crystal; space group; method; result
La2TmMg; Fm-3m, no. 225; PBE; cell volume per atom 32.3 A^3/atom
FeNb2Se4; Cm, no. 8; r2SCAN; cell volume per atom 20.4 A^3/atom
NiMnF6; R-3, no. 148; r2SCAN+U; "shear modulus 40 GPa; Young's modulus (Y) 90 GPa"
BaMnPdAs2; P4/nmm; r2SCAN; cell volume per atom 22.1 A^3/atom